* monoclinic molybdenum vanadium sulfide MoVS4 (C2/m): rev-vdW-DF2 volume 17.3 Å³ per atom
* orthorhombic Sn2In2AlPtSr3 (Amm2): HSE06 hybrid DFT (remark: doubtful: it includes the strain energy of another functional's geometry) formation energy -0.65 eV per atom
* (101) tetragonal intermetallic WPt5Zn4 surface (P4/mmm), 5.5 Å thick: HSE03 work function 4.80 eV
* intermetallic IrRhNi2Al4, (11-20)-oriented film, ~8 Å thick ({110} of the parent cubic lattice), outermost Al replaced by Ga: DFT (PBEsol) density of states within about 0.2 eV of the Fermi level 0.433 states/eV per atom